Computed values

compound, symmetry, case, method, result
CoNiPt2, "Pmmm, No. 47", superlattice with 1/1 periodicity, GGA-PBEsol, ρ 16.37 g cm⁻³; mean nearest-neighbour distance 2.613 Å; cell parameter a 2.667 Å; length of lattice vector b 3.616 Å; unit cell dimension c 5.339 Å; mean nearest-neighbour (NN) distance of nickel for a coordination number of 12 2.633 Å
LaAg2AlIn, "P4/mmm, No. 123", superlattice with 2/2 periodicity, r²SCAN, ρ 7.140 g cm⁻³; mean nearest-neighbour distance 2.815 Å; cell parameter a 4.613 Å; unit cell dimension c 10.85 Å; mean nearest-neighbour (NN) distance of aluminum for a coordination number of 5 2.616 Å; mean nearest-neighbour (NN) distance of indium for a coordination number of 5 2.754 Å
CdHgMg4S2Te3Se, Cm, 2 + 2 superlattice, HSE, ρ 4.436 g cm⁻³; mean nearest-neighbour distance 2.590 Å; cell parameter a 22.62 Å; length of lattice vector b 4.359 Å; unit cell dimension c 15.08 Å; conventional unit-cell parameter β 109.4 deg
AlGaTe2, "P4/nmm, No. 129", superlattice with 4/4 periodicity, r²SCAN, ρ 5.777 g cm⁻³; mean nearest-neighbour distance 2.828 Å; cell parameter a 4.146 Å; unit cell dimension c 23.54 Å; mean nearest-neighbour (NN) distance of gallium for a coordination number of 6 2.965 Å; mean nearest-neighbour (NN) distance of aluminum for a coordination number of 6 2.911 Å
Ti2SiGe, "P21/c, No. 14", superlattice with 2/2 periodicity, r²SCAN, ρ 5.314 g cm⁻³; mean nearest-neighbour distance 2.503 Å; cell parameter a 7.370 Å; length of lattice vector b 5.052 Å; unit cell dimension c 6.595 Å; conventional unit-cell parameter β 90.04 deg
HfTiIr2, "P4/mmm, No. 123", superlattice with 1/1 periodicity, r²SCAN, ρ 15.77 g cm⁻³; mean nearest-neighbour distance 2.774 Å; cell parameter a 4.239 Å; unit cell dimension c 3.579 Å; mean nearest-neighbour (NN) distance of hafnium for a coordination number of 12 2.849 Å; mean nearest-neighbour (NN) distance of titanium for a coordination number of 12 2.849 Å
Hf2C, P-3m1, -, r²SCAN, ρ 12.45 g cm⁻³; cell parameter a 3.275 Å; unit cell dimension c 5.296 Å; mean nearest-neighbour (NN) distance of hafnium for a coordination number of 3 2.270 Å
Li4CaPbP2H2, "Amm2, No. 38", superlattice with 1/1 periodicity, r²SCAN, ρ 3.575 g cm⁻³; mean nearest-neighbour distance 2.139 Å; cell parameter a 7.345 Å; length of lattice vector b 3.950 Å; unit cell dimension c 10.86 Å; mean nearest-neighbour (NN) distance of lead for a coordination number of 17 3.244 Å